First-principles data

Q: What does LAK on r2SCAN geometries give for an O atom (bonded to 1 In and 3 Zn; 3.24 Å from the defect) at interstitial H (charge -1; as a hydroxyl; nearest metals Ga at 2.4 Å, Zn at 2.6 Å, In at 3.0 Å, Ga at 3.1 Å and Zn at 3.3 Å) in amorphous phase of In-Ga-Zn-O with 1:3:2 cation stoichiometry (remark: such values missed their lab check; a learned potential made the glass; metals trap two of the electrons, and in HSE06 such forms are almost never as stable as charge +1; includes a lasting rearrangement of the glass)?
A: The C_Q(¹⁷O) is -2.89 MHz.

Task: estimate the PBEsol + dilute-defect thermodynamics result for Ni5Al3 (space group Cmmm) (0.2 at.% excess Ni, with the a axis shorter than b) (remark: the same calculation in r2SCAN missed its lab check on diffusion in compounds; a lower path may exist).
Answer: Arrhenius activation energy of Db for the Al antisite-vacancy pair at 300 °C, including defect formation and migration 4.25 eV, Q_eff for b-axis diffusion via divacancies at 300 °C, E_f + Em 3.80 eV and apparent activation energy for b-axis diffusion at 300 °C, Al interstitial mechanism, formation plus migration 5.74 eV

Task: estimate the GGA-PBEsol result for Cl-for-Al substitution at the (211) twin boundary in θ-CuAl2 (1 solute atom per 0.74 nm²) (remark: not checked against measurements).
Answer: Rice-Wang ΔW_sep per solute, no solute migration to a better surface site after cleavage (< 0 embrittling) -1.52 eV

Q: What does HSE06 on r2SCAN geometries give for interstitial Fe at the perfect 60° dislocation in Si (space group Fd-3m) (Burgers vector 1/2⟨110⟩, line along ⟨110⟩, glide plane (111), core structure: glide set, with a 5/7 ring and its core atoms paired along the line, one defect per 15.4 Å of line) (remark: not checked against measurements)?
A: The thermodynamically stable defect charge state at the core, midgap Fermi level is 1 e, the most stable charge state in the bulk with the Fermi level at mid-gap is 1 e, the ε(+1/0) − E_VBM,bulk at the core is 0.65 eV and the ε(+1/0) − E_VBM in the bulk is 0.75 eV.

Q: What does GGA-PBEsol give for vacancy-assisted diffusion of substitutional Nb on Rh sites in fcc Rh (path: the lowest for long-range travel)?
A: The diffusion energy barrier is 2.01 eV.

Task: estimate the ωB97M-V/C-PCM//B3LYP-D4 result for the aqueous reaction NH3 + Ga(OH)2(NHGa(OH)2(H2O))(H2O) → Ga(OH)2(NH2)(H2O) + Ga(OH)2(NH2)(H2O) (1 M undissociated species in pure water, implicit solvent only) (remark: checked against only a few measurements).
Answer: Gibbs free energy change for the reaction at 25 °C -42.9 kJ/mol

Task: estimate the r2SCAN+rVV10 result for wurtzite AlN doped with Si (18.8% of cation sites), charge-compensated by cation vacancies (6.25% of cation sites) (zero pressure, one Al36Si9N48 SQS) (remark: this method missed its lab check).
Answer: thickness coupling coefficient kt² 7.0 %

Q: What does r2SCAN+rVV10 on rescaled rev-vdW-DF2 geometries give for Ag substituting for one Al atom at a depth of 5.5 Å in Al-terminated γ-TiAl(110) (indices given with respect to the four-atom unit cell) (remark: the same calculation in rev-vdW-DF2 missed its lab check on pure metals; the slab may have a lower magnetic state)?
A: The Ag_Al defect formation energy with chemical potentials from solid Ag and solid Al is 1.09 eV.